Calculated properties

Compound & Space group & Functional & Remark & Magnetization M [μB per atom] \\
\hline
Al4 Be4 Gd3 O16 Sc1 & No. 6 & r2SCAN meta-GGA & the magnetic order is undecided & 0.25 \\
Ge2 O6 Si1 & No. 136 & HSE06 hybrid DFT & - & 0.00 \\
AcTaO4 & Pnma & HSE06 hybrid DFT & - & 0.00 \\
AgReO3 & Pn-3 & r2SCAN meta-GGA & the magnetic order is undecided & 0.06 \\